Computed values

Calculations on a Be substitutional on B in KZn2(BO3)Cl2 (No. 155) (in the growth that favours it most) with r2SCAN with HSE06 band edges (remark: further charges may be stable) yield a formation energy for E_F in the middle of the band gap of 1.50 eV.
Calculations on GaSnTe (No. 166) with r2SCAN+rVV10 yield a lattice strain on going from bulk to free-standing monolayer of -0.2 %, a bulk interlayer spacing of 12.06 Å and a d_min (interlayer, atom to atom) of 4.23 Å.
With HSE06, we obtain for F on O's site in Ra2B5O9I (Pnn2) (site 4c at 0.06 0.28 0.42) a transition level ε(+/0) measured from the VBM of 4.70 eV, a transition level ε(+/0) measured down from the CBM of 0.65 eV, a transition level ε(0/-) measured from the VBM of 5.16 eV and a transition level ε(0/-) measured down from the CBM of 0.19 eV.
With RPA+ on HSE06's orbitals, we obtain for K_{i} diffusion in 4H-carborundum (1+ charge state) (remark: r2SCAN's barrier changed by -0.42 eV from the smaller supercell to the larger, so it may not be converged in the cell's size; At the highest saddle the closed shell isn't the lowest electronic state; r2SCAN's value in the smaller cell, where this and the later corrections are taken, differs from the larger cell's by 0.43 eV; this method missed its lab check) an E_m in the (0 0 1) plane of 1.98 eV.
Calculations on a neutral Ba vacancy in BaNd2O4 (Pnma) (Ba-rich) with r²SCAN yield a defect formation enthalpy ΔH_f of 7.83 eV.
With HSE06, we obtain for the chalcopyrite copper aluminum selenide (101) surface (Cu termination above Se and Cu, from the bulk band edges) a conduction band minimum below the vacuum level of 3.51 eV.
With HSE06, we obtain for the calcium fluorotitanate (111) surface (No. 225) (a half-occupied layer of Ca termination above 3 F, from the bulk band edges) an ionization energy of 11.78 eV.
Calculations on the Pr5Sn3 (10-10) surface (No. 193) (Sn termination above Pr) with r²SCAN yield a Δz of surface Sn (positive away from the slab center) of -0.08 Å.